Calculations on HfSn2 (Cmcm) (+4.5% shear strain between [001] and [010]) with WC yield a N(E) within ~0.2 eV of EF of 0.387 states/eV per atom.

With r2SCAN+rVV10, we obtain for SnGeTe3 (P-31m) a N(E) within ~0.2 eV of EF of 0.369 states/eV per atom.

Calculations on MgCu2SiTe4 (Amm2) with HSE06 yield a N(E) within ~0.2 eV of EF of 0.098 states/eV per atom.

With PBEsol, we obtain for TaAu3 (Pmmn) (on the lattice of ZrAu3) a N(E) within ~0.2 eV of EF of 0.366 states/eV per atom, a Hill-averaged shear modulus GH of 53.80 GPa, a Hill Young's modulus EH of 144.6 GPa, a νH of 0.344, a polycrystalline longitudinal sound velocity of 3.544 km s⁻¹ and a polycrystalline transverse sound velocity of 1.728 km s⁻¹.

Calculations on a two-dimensional structure of ZrReS4 with PBEsol yield a N(E) within ~0.2 eV of EF of 0.288 states/eV per atom.

Calculations on Au5Zn (P-62m) with PBEsol yield a N(E) within ~0.2 eV of EF of 0.279 states/eV per atom.

Calculations on molybdenum(III) sulfide (Mo2S3) (P2_1/m) (+1.5% uniaxial strain along [010], other dimensions held) with GFN1-xTB (tight binding) (remark: doubtful: it relaxed to a cell whose proportions differ from the given one's by over 8%) yield a N(E) within ~0.2 eV of EF of 0.264 states/eV per atom, a strain energy per atom of 1.456 meV atom⁻¹ and a uniaxial stress (tension positive) of 1.909 GPa.

With PBEsol, we obtain for Ga2B3NAs4 (R3m) a N(E) within ~0.2 eV of EF of 0.112 states/eV per atom.

With r2SCAN, we obtain for VNi5 (F-43m) a N(E) within ~0.2 eV of EF of 0.768 states/eV per atom.

With MS-PBEl, we obtain for WMoCo3Al3 (Pmm2) a N(E) within ~0.2 eV of EF of 0.488 states/eV per atom, a spin polarization ratio near the Fermi energy of 7.92 % and a maximum local spin moment of 1.764 μB.

With r2SCAN+SOC, we obtain for Nb5Pb (Cmmm) (+1% biaxial strain in the (010) plane) a N(E) within ~0.2 eV of EF of 0.791 states/eV per atom.

With r2SCAN, we obtain for Sc4AgNi2Li (R-3m) a N(E) within ~0.2 eV of EF of 0.688 states/eV per atom, a Hill-averaged shear modulus GH of 31.35 GPa, a Hill Young's modulus EH of 83.83 GPa, a c11 of 127.5 GPa, a c12 of 66.80 GPa and a c13 of 64.86 GPa.

Calculations on RuAu5 (C2/m) with BLYP yield a N(E) within ~0.2 eV of EF of 0.573 states/eV per atom.

With r2SCAN, we obtain for CaCrCoC2 (I-4m2) a N(E) within ~0.2 eV of EF of 0.369 states/eV per atom, a spin polarization ratio near the Fermi energy of 10.80 %, a Hill-averaged shear modulus GH of 56.13 GPa, a Hill Young's modulus EH of 144.3 GPa, a c11 of 254.3 GPa and a c12 of 47.80 GPa.

Calculations on 2H-niobium(IV) sulfide (P6_3/mmc) (+2.25% biaxial strain in the (0001) plane, other dimensions held) with GFN1-xTB (tight binding) (remark: doubtful: it relaxed to a cell whose proportions differ from the given one's by over 8%) yield a N(E) within ~0.2 eV of EF of 1.514 states/eV per atom, a strain energy per atom of 8.367 meV atom⁻¹ and a direction-averaged in-plane stress σip (positive for tension) of 3.197 GPa.

With WC, we obtain for L12 PtNi3 (Pm-3m) (+1% biaxial strain in the (111) plane) a N(E) within ~0.2 eV of EF of 1.622 states/eV per atom, an average Fermi velocity of 2.538 10⁵ m/s, a spin polarization ratio near the Fermi energy of -62.34 %, a maximum local spin moment of 0.719 μB, a spin-orbit-induced magnetic anisotropy energy (positive for an easy axis) of 0.063 meV atom⁻¹ and a K_MCA (> 0 for an easy axis) of 0.854 MJ/m³.

With r2SCAN, we obtain for Ni7Cu2 (P-31m) (at 8 GPa) a N(E) within ~0.2 eV of EF of 1.058 states/eV per atom, a spin polarization ratio near the Fermi energy of -70.37 % and a maximum local spin moment of 0.686 μB.

With rev-vdW-DF2, we obtain for Co2Pd3Ni3 (Pm) a N(E) within ~0.2 eV of EF of 1.133 states/eV per atom, a spin polarization ratio near the Fermi energy of -74.40 % and a maximum local spin moment of 1.890 μB.

Calculations on InGa2B2Bi5 (R3m) (+3.6% biaxial strain in the (0001) plane) with r2SCAN yield a N(E) within ~0.2 eV of EF of 0.175 states/eV per atom and a direction-averaged in-plane stress σip (positive for tension) of 2.891 GPa.

With LDA, we obtain for CaSc2In4 (I4/mmm) a N(E) within ~0.2 eV of EF of 0.853 states/eV per atom.

Calculations on tantalum(IV) selenide (TaSe2) (Fmm2) (+1% biaxial strain in the (010) plane) with LDA yield a N(E) within ~0.2 eV of EF of 0.845 states/eV per atom and an average Fermi velocity of 2.586 10⁵ m/s.

Calculations on NiCo4 (I4/mmm) with r2SCAN yield a N(E) within ~0.2 eV of EF of 0.830 states/eV per atom, a spin polarization ratio near the Fermi energy of -67.76 % and a maximum local spin moment of 1.939 μB.

Calculations on Ta4RhSn (I422) with optB86b-vdW yield a N(E) within ~0.2 eV of EF of 0.862 states/eV per atom.

With LDA, we obtain for Mo4NbN4 (I4/m) a N(E) within ~0.2 eV of EF of 0.354 states/eV per atom.